Computed values

1. tetragonal BeZnSnGeP4 (I-4, tetragonal): DFT-HSE06 theoretical band gap 1.73 eV
2. cubic SrGeF6(001) surface (Fm-3m, cubic), t_film = 12.6 Å: HISS theoretical band gap 9.36 eV